DFT results

PBEsol on HSE06 geometries run on c-boron nitride, Fe_B defect, charge -1, spin 2, about D2d symmetry, nucleus: B with 4 N at 1.50 to 1.59 Å, 2.6 Å from the atom with the most spin, mean of 8 alike (remark: not a gapped ground state in this method) finished: isotropic ¹¹B hyperfine coupling a = 1.49 MHz, axial ¹¹B hyperfine coupling b (A∥ = a + 2b) = 1.19 MHz, quadrupole coupling eQVzz/h of ¹¹B = -0.55 MHz, net spin on the atom (in its Voronoi cell) = 0.017 electrons